Computed values

[r2SCAN+rVV10] C20H16Cl4Cu4P4 (P-1) (remark: doubtful: it includes the strain energy of another functional's geometry): formation energy = -0.08 eV per atom
[r2SCAN+rVV10] monoclinic SnGeSe₂ (P2₁/c): formation energy = -0.34 eV per atom
[HSE06 hybrid DFT] trigonal Co₂Al₂Ge (P3̄m1) (remark: doubtful: it includes the strain energy of another functional's geometry): formation energy = -0.21 eV per atom
[r2SCAN meta-GGA] tetragonal ZrCrAl₆ (P4/mmm) (remark: doubtful): formation energy = -0.34 eV per atom
[optB88-vdW] monoclinic Na₂HgSnSSe₃ (Cm): formation energy = -0.74 eV per atom
[GGA-PBEsol] tetragonal Ca₂Ni₄AgSb₃ (P4̄m2): formation energy = -0.46 eV per atom
[PBEsol+D3] orthorhombic InAl₃As₃Sb (Amm2) (remark: doubtful: it includes the strain energy of another functional's geometry): formation energy = -0.29 eV per atom
[rSCAN] tetragonal NaAlSiSe₄ (I4̄): formation energy = -0.92 eV per atom
[GGA-PBEsol] trigonal CsCdBiBr₆ (P3̄1c): formation energy = -1.17 eV per atom
[GGA-PBEsol] orthorhombic La₃Li₂Sn₂ (Immm): formation energy = -0.49 eV per atom
[MS2] orthorhombic Pb₂ScBiSn₂O₉ (Cmmm) (remark: doubtful: it includes the strain energy of another functional's geometry): formation energy = -1.82 eV per atom
[WC] rhombohedral CsPtF₆ (R3̄m): formation energy = -1.95 eV per atom
[SevenNet-l3i5 (machine-learned potential)] tetragonal TiFeN (P4/nmm): formation energy = -1.04 eV per atom
[HSE06 hybrid DFT] trigonal Mg₂Cu (P3̄m1) (remark: doubtful: it includes the strain energy of another functional's geometry): formation energy = 0.10 eV per atom [experiment: Mg2Cu (Fddd): formation enthalpy -28.8 kJ/mol (298 K)]
[r2SCAN meta-GGA] VRh (Pmma): formation energy = -0.37 eV per atom
[r2SCAN meta-GGA] rhombohedral LiScTi₂O₆ (R3): formation energy = -3.35 eV per atom
[DFT-LDA] monoclinic Ni₃GeS₄ (Pc) (remark: doubtful: it includes the strain energy of another functional's geometry): formation energy = -0.46 eV per atom
[r2SCAN meta-GGA] tetragonal In₂AlSe₄ (P4̄2₁m): formation energy = -0.67 eV per atom
[GGA-PBEsol] tetragonal Pb₂Hg₂ZnTe₅ (I4̄m2): formation energy = -0.13 eV per atom
[r2SCAN meta-GGA] monoclinic Ga₅N₂P₂As (C2), C2-ordered: formation energy = -0.36 eV per atom
[r2SCAN+rVV10] monoclinic PtPd₃Ge₄ (Pm) (remark: doubtful: it includes the strain energy of another functional's geometry): formation energy = -0.46 eV per atom
[GGA-PBEsol] Cu4Ga (I4/m): formation energy = -0.10 eV per atom
[vdW-DF3-opt2] hexagonal YNbCN (P6̄m2): formation energy = -1.05 eV per atom
[SevenNet-l3i5 (machine-learned potential)] hexagonal UPtGa (P6̄2m): formation energy = -0.64 eV per atom
[r2SCAN+SOC] orthorhombic Ag₇Mg (Fmmm): formation energy = -0.06 eV per atom
[r2SCAN-L] tetragonal Hf₄V₅ (I4/mmm) (remark: doubtful: it includes the strain energy of another functional's geometry): formation energy = 0.11 eV per atom
[PET-OMAD-S (machine-learned potential)] monoclinic ZnWSe₄ (Cc): formation energy = -0.21 eV per atom
[PET-OMat-S (machine-learned potential)] tetragonal Cr₃Ti₄ (I4/mmm): formation energy = 0.04 eV per atom
[HSE06 hybrid DFT] trigonal RbKGeF₆ (P312): formation energy = -2.85 eV per atom
[r2SCAN meta-GGA] monoclinic TaPt₆Ni₂ (C2/m): formation energy = -0.37 eV per atom
[SCAN] tetragonal PbHg₄Se₅ (I4̄m2) (remark: doubtful: it includes the strain energy of another functional's geometry): formation energy = -0.21 eV per atom
[RPA@r2SCAN] BaSn2 (P6/mmm): formation energy = -0.55 eV per atom